Computed values

Mn5Cr4O12 (space group P-1, triclinic)
functional: r2SCAN+U
∂Eg/∂p: 2.0 meV/GPa
computed dE_g/d ln V: -0.35 eV
relative change in magnetic moment per unit volumetric strain, (dM/M)/(dV/V): 0.22
B: 178 GPa

C4H16In2N2S7Sb2 (space group C2/c)
functional: r2SCAN+rVV10 shifted to the HSE06 gap
refractive index for 589 nm light polarised at an angle of 56° to the a-axis: 2.12
n at 589 nm along the indicatrix axis 23° from the crystallographic c axis: 2.24
refractive index nb at 589 nm: 2.31

Al2TiO5 (space group Cmc21, orthorhombic)
functional: r2SCAN with spin–orbit coupling
spin splitting ΔEVB: 0.00 meV
conduction-band spin splitting Δc: 0.00 meV

NaPu(SO4)2 (space group I-4, tetragonal)
functional: HSE
computed Eg^dir: 3.62 eV

Ni2PaRuO8 (space group Cmmm, orthorhombic)
functional: r2SCAN+U
dNN(Ru–O): 1.84 Å
dNN(Ni–O): 1.98 Å
dNN(Pa–O): 2.01 Å

NbMoCo6 (space group P-6m2, hexagonal)
functional: r²SCAN
NN Co–Co separation: 2.43 Å
dNN(Mo–Co): 2.55 Å
dNN(Nb–Co): 2.55 Å

BiSc4Te2Se (space group P2/m, monoclinic)
functional: r²SCAN
bandgap calculated with spin–orbit coupling (SOC): 0.00 eV

Y5In2O2 (space group Imma, orthorhombic)
functional: r²SCAN
formation enthalpy: -1.7 eV per atom

SrAu6In4 (space group P-6)
functional: r²SCAN
mean atoms-in-molecules (AIM) charge on Sr: 1.48 e
mean atoms-in-molecules (AIM) charge on Au: -0.68 e
mean atoms-in-molecules (AIM) charge on In: 0.66 e

MnIn2Br4 (space group Fddd)
functional: r2SCAN+U+rVV10 shifted to the HSE06 gap
refractive index n (λ → ∞): 2.03
high-frequency dielectric constant: 4.13
refractive index at a wavelength of 589 nm: 2.14
birefringence Δn at long wavelengths: 0.088
optical anisotropy Δn (589 nm): 0.107
Abbe number: 13

TaCo2Cu (space group P4/mmm, tetragonal)
functional: r²SCAN
magnitude of e²qQ/h at the Co site: 29.4 MHz
highest-frequency Co NQR line: 6.24 MHz
electric field gradient (EFG) Vzz at copper nuclei: -0.94 ×10²¹ V/m²
asymmetry parameter η of the Cu EFG tensor: 0.00
magnitude of e²qQ/h at the Cu site: 5.01 MHz
highest-frequency Cu NQR line: 2.51 MHz

SrTcTeO6 (space group P312, trigonal)
functional: r²SCAN
energy offset ΔE to the next same-spin valence band: 0.06 eV

Ca2GaBi4 (space group I4/mmm, tetragonal)
functional: r2SCAN+rVV10
mean Ca Bader volume: 15.4 Å3
mean Ga Bader volume: 24.6 Å3
mean Bi Bader volume: 39.6 Å3

LaPt2SbAs (space group P4/nmm, tetragonal)
functional: r²SCAN
Fermi-level DOS including spin-orbit effects: 0.29 per eV per atom

Cs2CeAg2S4 (space group C2/m, monoclinic)
functional: r2SCAN with spin–orbit coupling
spin splitting ΔEVB: 0.00 meV
valence-band spin-splitting coefficient α: 0.00 eV Å
conduction-band spin splitting Δc: 0.00 meV
linear spin-splitting coefficient of the conduction band: 0.00 eV Å

CsCa(N3)3·H2O (space group P-1, triclinic)
functional: r²SCAN
C44: 8.1 GPa
C55: 5.0 GPa
C66: 12.2 GPa
C14: -2.9 GPa
C15: 1.4 GPa
C16: 0.6 GPa